Calculated properties

## Fe3PuB4O12 [C2]
r²SCAN+U results
total magnetic moment per atom: 0.0 μB/atom

## La3SbAsO [P21/m]
r²SCAN+rVV10 results
total magnetic moment per atom: 0.0 μB/atom

## NpCa2Li3S6 [C2/m]
DFT (r2SCAN) results
total magnetic moment per atom: 0.0 μB/atom

## USr2Se4 [Pbam]
r²SCAN+rVV10 results
total magnetic moment per atom: 0.0 μB/atom

## CrMnN2 [I-42d]
DFT (r2SCAN) results
total magnetic moment per atom: 0.5 μB/atom

## NiSc6S4 [Cmcm]
DFT (r2SCAN) results
total magnetic moment per atom: 0.0 μB/atom

## NiTl2KBr6 [P21/c]
r²SCAN+U+rVV10 results
total magnetic moment per atom: 0.0 μB/atom

## Hf2Co3Pt3 [Pmmm]
DFT (r2SCAN) results
total magnetic moment per atom: 0.3 μB/atom

## CuNiHf4Sb2 [Pm]
DFT (r2SCAN) results
total magnetic moment per atom: 0.0 μB/atom

## PaMnNaS4 [Imma]
DFT (r2SCAN) results
total magnetic moment per atom: 0.0 μB/atom

## PuPbKCl6 [P42nm]
r²SCAN+rVV10 results
total magnetic moment per atom: 0.6 μB/atom

## Na2PuZrTe4 [P2/m]
r²SCAN+rVV10 results
total magnetic moment per atom: 0.0 μB/atom